Computed values

| formula | case | functional | remark | result |
|---|---|---|---|---|
| the gas-phase dissociation ZnMe(SiMe3) → Zn(SiMe3) + CH3 | - | B2GP-PLYP-D3(BJ)//ωB97X-D3(BJ) | not checked against measurements | 0 K bond dissociation energy 2.88 eV |
| amorphous SiO2 with 4.1 OH/nm² | reaction O-H* + ZrCp(NMe2)3 → O-Zr(NMe2)3* + CpH (ZrCp(NMe2)3 = (cyclopentadienyl)tris(dimethylamido)zirconium), A = 1.45 nm², P = 10 Pa | transition-state theory on rev-vdW-DF2//r²SCAN+rVV10 | this method missed its lab check on sticking probabilities; a lower path may exist; includes a surface proton's move; one patch of a glass that a learned potential made; the saddle may be that of another motion; the slab has a lower form; with estimated vibrations | log10 of the net rate per site in s⁻¹ at 150 °C, for this reaction in the absence of competing ones -10.5; log10 of the net rate per site in s⁻¹ at 250 °C, for this reaction in the absence of competing ones -9.8; log10 of the net rate per site in s⁻¹ at 350 °C, for this reaction in the absence of competing ones -9.4; log10 of the net rate per site in s⁻¹ at 450 °C, for this reaction in the absence of competing ones -9.0 |
| Sn-substituted GaAs (F-43m, Ga-site dopant fraction 6.25%, dopant concentration 1.4×10²¹ cm⁻³) | non-SOC calculation, ordered array of neutral impurities, host at its undoped r2SCAN lattice constants | TASK on r²SCAN geometries | not checked against measurements | height of the Fermi level above the conduction band bottom for rigid-band doping of the pure crystal to the same free-electron density 0.816 eV; DOS(E_F) of the pristine host under equivalent rigid-band electron doping 6.2e+21 per eV per cm³ |
| adsorbate-free Ir(111) | O atom (bonded to O, and to Ir of the surface; one of 2 alike) of intact adsorbed O3, θ = 0.98 nm⁻² | r²SCAN on r²SCAN+rVV10 geometries | at best metastable, as a reacted form is lower | ground-state QTAIM charge of O -0.38 e; final-state Bader charge of O, including the core-hole charge -0.30 e; screening electrons gained by the adsorbate with the core hole (Bader count, which overstates charge transfer) 0.79 |
| random fcc Al0.833Zn0.167 alloy with an intrinsic stacking fault on (111) | segregation-free | RPBE on r²SCAN geometries | the same calculation in r2SCAN missed its lab check | areal fault energy 136 mJ/m² |
| amorphous In-Ga-Zn oxide (In:Ga:Zn = 1:3:6) | O atom (neighbours Zn at 1.90 Å (which has 3 O), Zn at 1.93 Å (3 O), Zn at 1.99 Å (4 O), Zn at 2.08 Å (4 O); H at 2.29 Å; 1.85 Å from the defect) at an O vacancy holding one H (charge 0; as H on metal; the missing O was bonded to 1 Ga and 3 Zn; nearest metals Zn at 1.6 Å, Zn at 1.7 Å, Zn at 1.8 Å, Zn at 3.5 Å and Zn at 3.5 Å) | HSE06 on r²SCAN geometries | not checked against measurements; a learned potential made the glass; this form is never the stable one in HSE06 | ¹⁷O a_iso -43.6 MHz; ¹⁷O hyperfine principal value (smallest in magnitude) -23.6 MHz; intermediate-magnitude ¹⁷O A-tensor principal component -23.9 MHz; ¹⁷O hyperfine coupling A_zz (largest-magnitude principal value) -83.2 MHz |
| unsupported 4-cation-layer (011) slab cleaved from ferroelectric o-ZrO2 (Pca21) | polar axis ∥ c, 1×2 cell (76 Å²), 1 O²⁻ per cell adsorbed on the (+) face and as many removed from the (−) face, signs from as-cut P | r²SCAN+rVV10 | not checked against measurements; the film left that phase as it relaxed, and what it became depends on the search | half the slab's total excess 2D stress along the 5.27 Å lattice vector (tensile positive) -2.19 N/m; excess stress per surface transverse to the 5.27 Å cell edge (positive values tensile) 3.00 N/m; excess shear stress abs(σ_12) per slab surface (axis 1 along the 5.27 Å lattice vector) 0.23 N/m |
| unsupported 6-cation-layer (010) slab cleaved from ferroelectric o-Hf0.5Zr0.5O2 (Pca21) | polar axis c, Hf and Zr in alternate planes, with 1 × (3 O replaced by 2 N) on each face per 27 Å² cell | one-shot HSE06 on r²SCAN+rVV10 orbitals and geometries | not checked against measurements; the k-mesh can miss a band edge | ionization energy (IE) on the side with the higher vacuum energy 7.12 eV; ionization energy of the surface with the lower vacuum level 5.74 eV; electron affinity E_ea of the termination with the higher vacuum energy 3.80 eV; electron affinity (EA) on the lower-vacuum-level side 2.41 eV; theoretical band gap E_g (counting any surface states) 3.33 eV |